{"compound": "wurtzite GaN", "system": "(0001) film at -1% biaxial strain, uniform polarization reversal through the layered hexagonal structure", "method": "DFT (PBEsol)", "remark": "the same calculation in r2SCAN+rVV10 missed its lab check; real films switch at far lower fields", "intrinsic coercive field from the maximum slope of the switching path, forward [MV/cm]": 48.9, "E_c (intrinsic, max. path slope, backward) [MV/cm]": 48.9}
{"compound": "Sn-doped polar orthorhombic (Pca2_1) ZrO₂ with Sn on 3.12% of the cation sites and uncompensated vacancies on 1.56% of the O sites", "system": "stress-free, one quasi-random Zr31SnO63 cell, uniform polarization reversal with oxygen crossing the cation planes, through Pbcm", "method": "DFT (PBEsol)", "remark": "the same calculation in r2SCAN+rVV10 missed its lab check; real films switch at far lower fields", "intrinsic coercive field from the maximum slope of the switching path, forward [MV/cm]": 13.4, "E_c (intrinsic, max. path slope, backward) [MV/cm]": 13.3}